DFT results

## IrCo4Al7 (space group Pmmm), +1% biaxial strain in the (001) plane
DFT (PBE) results
unit-cell edge length a: 4.210 Å
b-axis lattice constant: 5.341 Å
c: 8.098 Å
density ρ: 5.624 g/cc
mean nearest-neighbor separation: 2.436 Å
shortest center-to-vertex distance in the Co coordination polyhedron: 2.400 Å